## non-crystalline As$_2$Se$_3$, reaction Se-Se + HF → Se-F + H-Se of one molecule with one Se-Se bond, typical single bond, r = 2.37 Å, attacked Se (1 Se, 1 As), leaving Se (1 Se, 1 As, 90° to the bond)
r2SCAN+rVV10 results
remark: this method missed its lab check on reaction energies; a learned potential made the glass
Gibbs free energy of reaction at 25 °C with each gas at 1 bar: 1.74 eV
Gibbs free energy of reaction at 400 °C with each gas at 1 bar: 2.26 eV
Gibbs free energy of reaction at 900 °C with each gas at 1 bar: 2.91 eV